First-principles data

tetragonal Ba3Hf3Al2As2 (No. 115) | PBE (remark: doubtful) | formation energy from the elements: 0.1 eV per atom
orthorhombic GeSi3O8 (No. 65) | PBEsol | formation energy from the elements: -2.6 eV per atom
monoclinic Ag2CuAl (No. 8), Cm-type order, 50% pairs of dissimilar atoms | PET-MAD-S 1.6 (machine-learned potential) | formation energy from the elements: 0.0 eV per atom
cubic lithium gallium oxide (LiGaO2) (No. 227) | MACE-MPA-0 (machine-learned potential) | formation energy from the elements: -2.1 eV per atom
orthorhombic Mg3Ti2O7 (No. 36) | LAK (remark: doubtful: it includes the strain energy of another functional's geometry) | formation energy from the elements: -3.2 eV per atom
rhombohedral cadmium tin nitride (CdSnN2) (No. 160) | PET-MAD-S 1.6 (machine-learned potential) | formation energy from the elements: 0.2 eV per atom
SnSi4C5 (R3m) | PBEsol | formation energy from the elements: 0.0 eV per atom
orthorhombic FePdB (No. 46) | PBEsol | formation energy from the elements: -0.1 eV per atom